Calculated properties

HSE06-D3(BJ)//r2SCAN+rVV10 predicts that the reaction Ge2H6(g) + Cl* → GeH3* + GeH3Cl(g) (exchange with a surface group; the two bonds swap partners) at a surface Si atom on Si(001)-(2×1)-Cl surface (2.36 nm² supercell) (remark: not checked against measurements) has an Ea from the adsorbed state of 2.37 eV and an ETS relative to separated reactants of 2.06 eV.